Simulation summary

LAK on r²SCAN geometries predicts that an In atom (with a share of the trapped electrons; neighbours O at 2.21, 2.26, 2.39, 2.40 and 2.40 Å; nearest metal Ga at 3.07 Å; 1.78 Å from the defect) at an O vacancy (charge 0; the missing O was bonded to 3 In and 1 Zn; nearest metals Zn at 1.7 Å, In at 1.8 Å, In at 2.6 Å, In at 3.1 Å and In at 3.3 Å) in amorphous InGaZnO4 quenched at 3 K/ps (remark: such values missed their lab check, which had only other elements; a learned potential made the glass) has a quadrupole coupling C_Q of ¹¹⁵In of -222 MHz and a field-gradient asymmetry η of 0.44.

r2SCAN predicts that an In atom (bonded to 6 O at 2.15 to 2.25 Å) in amorphous In-Zn oxide (In:Zn = 5:1) (defect-free, quenched sample 2) (remark: such values missed their lab check, which had only other elements; a learned potential made the glass) has a quadrupole coupling C_Q of ¹¹⁵In of 123 MHz and a field-gradient asymmetry η of 0.18.

r²SCAN with semicore states predicts that an In atom (bonded to 6 O at 2.13 to 2.33 Å) in amorphous oxide with a metal composition of In:Ga:Zn = 2:2:1 (undefected host, quenched structure no. 1) (remark: such values missed their lab check, which had only other elements; a learned potential made the glass; the sign means little, as η is near 1) has a quadrupole coupling C_Q of ¹¹⁵In of -163 MHz.

HSE06 on r²SCAN geometries predicts that an In atom (bonded to 5 O at 2.03 to 2.56 Å) in amorphous In-Ga-Zn oxide (In:Ga:Zn = 3:1:1) (defect-free, quenched sample 2) (remark: such values missed their lab check, which had only other elements; a learned potential made the glass) has a quadrupole coupling C_Q of ¹¹⁵In of -286 MHz.

r2SCAN predicts that an In atom (bonded to 5 O; to 6 O without the defect; 2.45 Å from the defect) at an O vacancy (charge +2; the missing O was bonded to 2 In and 1 Ga; nearest metals In at 2.3 Å, Ga at 2.4 Å, In at 2.4 Å, In at 2.7 Å and Ga at 3.5 Å) in amorphous oxide with a metal composition of In:Ga:Zn = 2:1:1 (remark: such values missed their lab check, which had only other elements; a learned potential made the glass; includes a lasting rearrangement of the glass) has a quadrupole coupling C_Q of ¹¹⁵In of 124 MHz and a field-gradient asymmetry η of 0.81.

LAK on r²SCAN geometries gives an In atom (bonded to 5 O at 1.99 to 2.26 Å) in amorphous oxide with a metal composition of In:Ga:Zn = 10:1:1 (undefected host, quenched structure no. 4) (remark: such values missed their lab check, which had only other elements; a learned potential made the glass) a quadrupole coupling C_Q of ¹¹⁵In of -258 MHz.

HSE06 on r²SCAN geometries gives an In atom (bonded to 5 O at 2.10 to 2.20 Å) in amorphous oxide with a metal composition of In:Ga:Zn = 4:2:3 (undefected host, quenched structure no. 3) (remark: such values missed their lab check, which had only other elements; a learned potential made the glass) a quadrupole coupling C_Q of ¹¹⁵In of 202 MHz.

r2SCAN predicts that an In atom (bonded to 6 O at 2.11 to 2.59 Å) in amorphous In2O3 (defect-free, quenched sample 4) (remark: such values missed their lab check, which had only other elements; a learned potential made the glass) has a quadrupole coupling C_Q of ¹¹⁵In of 220 MHz and a field-gradient asymmetry η of 0.63.

LAK on r²SCAN geometries gives an In atom (bonded to 6 O at 2.13 to 2.42 Å) in amorphous In-Ga mixed oxide with a molar In-to-Ga ratio of 1:1 (undefected host, quenched structure no. 3) (remark: such values missed their lab check, which had only other elements; a learned potential made the glass) a quadrupole coupling C_Q of ¹¹⁵In of 148 MHz.

LAK on r²SCAN geometries predicts that an In atom (bonded to 5 O; 3.37 Å from the defect) at interstitial H (charge -1; as H on metal; nearest metals Zn at 1.7 Å, Ga at 1.8 Å, In at 2.6 Å, Ga at 3.2 Å and Zn at 3.2 Å) in amorphous In-Ga-Zn oxide (In:Ga:Zn = 3:1:2) (remark: such values missed their lab check, which had only other elements; a learned potential made the glass; usually not the lowest form at this charge) has a quadrupole coupling C_Q of ¹¹⁵In of 137 MHz.

HSE06 on r²SCAN geometries gives an In atom (bonded to 5 O; 3.88 Å from the defect) at an O vacancy (charge 0; the missing O was bonded to 1 In, 1 Ga and 2 Zn; nearest metals Zn at 1.6 Å, Ga at 1.8 Å, Zn at 1.8 Å, In at 2.9 Å and Zn at 3.4 Å) in amorphous oxide with a metal composition of In:Ga:Zn = 2:1:2 (remark: such values missed their lab check, which had only other elements; a learned potential made the glass) a quadrupole coupling C_Q of ¹¹⁵In of 221 MHz.

LAK on r²SCAN geometries predicts that an In atom (bonded to 6 O; 2.88 Å from the defect) at interstitial H (charge -1; as a hydroxyl; nearest metals In at 2.4 Å, In at 2.5 Å, In at 2.6 Å, Ga at 2.9 Å and In at 2.9 Å) in amorphous In-Ga mixed oxide with a molar In-to-Ga ratio of 3:1 (remark: such values missed their lab check, which had only other elements; a learned potential made the glass; it may ionize in a larger cell; metals trap two of the electrons, and in HSE06 such forms are almost never as stable as charge +1) has a quadrupole coupling C_Q of ¹¹⁵In of 120 MHz.

LAK on r²SCAN geometries gives an In atom (bonded to 5 O; 3.52 Å from the defect) at interstitial H (charge -1; as a hydroxyl; nearest metals In at 2.3 Å, Zn at 2.4 Å, In at 2.6 Å, In at 2.7 Å and In at 3.4 Å) in amorphous oxide with a metal composition of In:Ga:Zn = 4:1:1 (remark: such values missed their lab check, which had only other elements; a learned potential made the glass; it may ionize in a larger cell; metals trap two of the electrons, and in HSE06 such forms are almost never as stable as charge +1; includes a lasting rearrangement of the glass) a quadrupole coupling C_Q of ¹¹⁵In of -104 MHz.

LAK on r²SCAN geometries predicts that an In atom (bonded to 5 O; 3.79 Å from the defect) at an O vacancy holding one H (charge +1; as H on metal; the missing O was bonded to 1 Ga and 2 Zn; nearest metals Zn at 1.7 Å, Zn at 1.8 Å, Ga at 2.6 Å, Zn at 3.1 Å and Ga at 3.2 Å) in amorphous In-Ga-Zn oxide (In:Ga:Zn = 1:1:2) (remark: such values missed their lab check, which had only other elements; a learned potential made the glass) has a quadrupole coupling C_Q of ¹¹⁵In of -296 MHz.

HSE06 on r²SCAN geometries gives an In atom (bonded to 5 O; 3.92 Å from the defect) at interstitial H (charge -1; as H on metal; nearest metals Zn at 1.6 Å, Zn at 1.8 Å, In at 2.6 Å, In at 2.8 Å and Zn at 3.2 Å) in amorphous In-Zn mixed oxide with a molar In-to-Zn ratio of 1:1 (remark: such values missed their lab check, which had only other elements; a learned potential made the glass; usually not the lowest form at this charge; includes a lasting rearrangement of the glass) a quadrupole coupling C_Q of ¹¹⁵In of -233 MHz.

HSE06 on r²SCAN geometries predicts that an In atom (neighbours O at 2.04, 2.09, 2.09 and 2.12 Å; nearest metal Zn at 3.02 Å; 2.4 Å from the defect) at an O vacancy (charge +2; the missing O was bonded to 2 In and 2 Zn; nearest metals Zn at 2.0 Å, Zn at 2.4 Å, In at 2.4 Å, In at 2.7 Å and Zn at 3.0 Å) in amorphous In-Ga-Zn oxide (In:Ga:Zn = 5:1:6) (remark: such values missed their lab check, which had only other elements; a learned potential made the glass) has a quadrupole coupling C_Q of ¹¹⁵In of -334 MHz and a field-gradient asymmetry η of 0.73.

LAK on r²SCAN geometries predicts that an In atom (bonded to 5 O; to 4 O without the defect; 3.06 Å from the defect) at interstitial H (charge +1; as a hydroxyl; nearest metals In at 2.6 Å, Ga at 2.6 Å, In at 2.8 Å, In at 3.1 Å and In at 3.1 Å) in amorphous oxide with a metal composition of In:Ga:Zn = 3:2:1 (remark: such values missed their lab check, which had only other elements; a learned potential made the glass; includes a lasting rearrangement of the glass) has a quadrupole coupling C_Q of ¹¹⁵In of -238 MHz.